First-principles data

methylated a-SiO2 slab modeling SiOCH, bearing 2.8 Si-CH3 groups and 1.4 OH groups per nm², reaction O-H* + SiH3Cl → O-SiH2Cl* + H2, 1.45 nm² cell by optB88-vdW//r2SCAN+rVV10 (remark: r2SCAN+rVV10 missed its lab check on barriers; one patch of a glass that a learned potential made; the slab may have a lower form) → activation barrier (from the adsorbed state) 1.62 eV, transition-state energy (relative to the separated reactants) 1.04 eV